r²SCAN gives an interstitial F atom in Al1 Ir1 (space group Pm3̄m) (lowest-energy site, F coordinated by 2 Al and 2 Ir, relative to gas-phase F₂) (remark: not checked against measurements; the real crystal is probably full of vacancies, unlike this ideal one) an energy of solution ΔE_sol (ZPE not included) of 1.97 eV and a zero-point-corrected energy of solution ΔE_sol of 2.01 eV. optB86b-vdW on r2SCAN geometries gives a Ru dopant on a N site in Ta₂N (ditantalum nitride) (space group P3̄1m) (lowest of the nonequivalent sites, elemental-reference or zero-vacancy-energy bounds for the rich limits, equilibrium with other compounds disregarded) (remark: not checked against measurements) a Ru impurity formation energy in the Ta-rich limit, referenced to bulk Ru of 4.33 eV and a Ru impurity formation energy in the N-rich limit, referenced to bulk Ru of 7.43 eV. r²SCAN gives interstitial Na in amorphous SiBCN containing 8% H (total charge +1, EF halfway between the band edges, sample mean over cells with the metal at each cell's lowest-energy site) (remark: not checked against measurements; the glass is a bond-switching model; the guest binds to a flaw of the glass in some cells; the glass settled further in some cells) a dissolution energy relative to bulk Na of -1.27 eV and an E_sol vs. isolated Na atom of -2.35 eV. r2SCAN+rVV10 on r2SCAN geometries gives Cu_i in amorphous Zr₂Al₂O₇ (total charge -1, EF halfway between the band edges, sample mean over cells with the metal at each cell's lowest-energy site) (remark: not checked against measurements; a learned potential made the glass; charge or spin leaves the guest in some cells; the glass settled further in some cells) a dissolution energy relative to bulk Cu of 3.43 eV and an E_sol vs. isolated Cu atom of -0.70 eV. r2SCAN+rVV10 gives one CO2 molecule in methylated silica glass (SiCOH) with three Si atoms for every two methyl groups (simulation cell Si₂₇C₁₈O₄₅H₅₄) (most stable site in a single supercell, center 2.53 Å from the nearest unperturbed host atom, shortest guest–host distance d(O–H) = 2.45 Å) (remark: not checked against measurements; the glass is a bond-switching model) an E_sol (vs. free gas, < 0 if bound) of -0.40 eV and a zero-point correction to the dissolution energy of 0.03 eV. r2SCAN+rVV10 on rescaled r2SCAN geometries gives F trapped at a vacancy of Al in NiAl (nickel monoaluminide) (space group Pm3̄m) (F coordinated by 2 Al, one Ni displaced from its lattice site onto the Al sublattice, vacancy formation energy included, F from HF releasing H₂, elemental Al reference) (remark: not checked against measurements) an energy of solution ΔE_sol (ZPE not included) of 3.22 eV and a solution energy E_sol with r²SCAN ZPE of 3.15 eV. DD-PBE0 on r2SCAN geometries gives an extra Mo atom in silicon-rich hydrogenated amorphous silicon nitride (SiN:H) with 13% H (charge 0, mean over cells' lowest sites) (remark: not checked against measurements; the glass is a bond-switching model) an E_sol vs. isolated Mo atom of -3.32 eV. r²SCAN gives a Si dopant on a N site in TaN (tantalum mononitride) (space group P6̄m2) (element-rich limits at μi = μi(pure element) or where a vacancy formation energy reaches zero, other compounds neglected) (remark: not checked against measurements; may not be converged with the cell's size) a Si impurity formation energy in the Ta-rich limit, referenced to bulk Si of 3.56 eV and a Si impurity formation energy in the N-rich limit, referenced to bulk Si of 6.22 eV. RPBE on r2SCAN geometries predicts that Mo_i in amorphous W₂C (initial guess: largest voids, structure relaxed, mean across sites) (remark: not checked against measurements; a learned potential made the glass) has a dissolution energy relative to bulk Mo of 0.77 eV. PBE0-D3(BJ) on r2SCAN+rVV10 geometries gives one Xe atom in a-C:H (36 at.% H, C₉₆H₅₄) (most stable site in a single supercell, center 2.94 Å from the nearest unperturbed host atom, shortest guest–host distance d(Xe–H) = 2.96 Å) (remark: not checked against measurements; the glass is a bond-switching model) an E_sol (vs. free gas, < 0 if bound) of -0.47 eV. RPBE on rescaled r2SCAN geometries predicts that P trapped at a vacancy in Rh (rhodium metal) (space group Fm3̄m) (relative to the vacancy-free host, P adjacent to 12 Rh, PH₃ as P source and H₂ as by-product) (remark: not checked against measurements; it has a very soft mode at the vacancy, so its vibrations are rough) has a solution energy E_sol with r²SCAN ZPE of -0.28 eV. r2SCAN+rVV10 on rescaled r2SCAN geometries gives S trapped at a vacancy of Sc in Al₃Sc (scandium trialuminide) (space group Pm3̄m) (S with 4 Al and 1 Sc neighbors, including Sc vacancy formation, chemical potentials from gaseous S₂ for S and the pure element for Sc) (remark: not checked against measurements) an energy of solution ΔE_sol (ZPE not included) of 2.04 eV and a solution energy E_sol with r²SCAN ZPE of 2.07 eV. rev-vdW-DF2 on r2SCAN+rVV10 geometries predicts that one HCl molecule in Si₄₀O₄₀N₁₈C₁₀H₁₄ model of amorphous SiOCN with 11 at.% hydrogen (most stable site in a single supercell, center 2.78 Å from the nearest unperturbed host atom, shortest guest–host distance d(H–O) = 1.80 Å) (remark: not checked against measurements; the glass is a bond-switching model; for the intact gas, which may also react with the glass) has an E_sol (vs. free gas, < 0 if bound) of -0.48 eV. RPBE on r2SCAN geometries gives an interstitial Ru atom in WC (tungsten carbide) (space group P6̄m2) (remark: not checked against measurements) a dissolution energy of Ru, referenced to bulk Ru of 10.53 eV. r2SCAN+rVV10 on r2SCAN geometries gives an extra Li atom in densified amorphous SiO₂ (total charge +1, EF halfway between the band edges, sample mean over cells with the metal at each cell's lowest-energy site) (remark: not checked against measurements; the glass is a bond-switching model) a dissolution energy relative to bulk Li of -2.05 eV and an E_sol vs. isolated Li atom of -3.67 eV. PBEsol on r2SCAN geometries predicts that interstitial Mo in a-C:H (36 at.% H) (q = 0, average of the lowest-energy sites of the cells) (remark: not checked against measurements; the glass is a bond-switching model; an electronic state is unsure) has a dissolution energy relative to bulk Mo of 2.21 eV and an E_sol vs. isolated Mo atom of -4.91 eV.